Task: estimate the hybrid DFT (HSE06) result for a neutral lithium interstitial in A-type Pm₂O₃ (periodic cell with 30 atoms) (remark: 4f levels left out).
Answer: calculated max. energy gap near EF 4.183 eV and calculated E_LUMO − E_HOMO 0.000 eV

Task: estimate the DFT (r2SCAN) result for a neutral As-on-P antisite (site 6 of 6) in Ga7P6As (Cm) (28-atom cell).
Answer: calculated max. energy gap near EF 1.724 eV and calculated E_LUMO − E_HOMO 1.724 eV

Q: What does hybrid DFT (HSE06) give for a neutral copper interstitial in ordered Cd₀.₇₅Zn₀.₂₅Te (Pmc2₁, no. 26) (periodic cell with 32 atoms)?
A: The calculated max. energy gap near EF is 1.431 eV and the calculated E_LUMO − E_HOMO is 0.000 eV.

Q: What does hybrid DFT (HSE06) give for Pt₂CuS₄ (P2/m, no. 10)?
A: The calculated max. energy gap near EF is 0.957 eV and the calculated E_LUMO − E_HOMO is 0.957 eV.

Q: What does hybrid DFT (HSE06) give for P substituting for Se (site 2 of 3) in Zn6S2Se3Te (Cm) (1 in 9)?
A: The calculated max. energy gap near EF is 2.050 eV and the calculated E_LUMO − E_HOMO is 0.000 eV.

Task: estimate the DFT (r2SCAN) result for germanium substituting for tin in PbSnSSe (R-3m, no. 166) (1 in every 8 substituted) (remark: doubtful: the cells may differ in a second way, such as a distortion that only some of them made, so their differences needn't come from the stated change).
Answer: calculated max. energy gap near EF 0.452 eV and calculated E_LUMO − E_HOMO 0.452 eV

Q: What does DD-PBE0 give for Cs₂PdH₄ (P4₂/mnm, no. 136)?
A: The calculated max. energy gap near EF is 5.634 eV and the calculated E_LUMO − E_HOMO is 5.634 eV.

Task: estimate the r2SCAN+D4 result for a neutral arsenic antisite on the indium site in ordered In₀.₂₅Ga₀.₅Al₀.₂₅As (Pmm2, no. 25) (periodic cell with 32 atoms).
Answer: calculated max. energy gap near EF 0.304 eV and calculated E_LUMO − E_HOMO 0.304 eV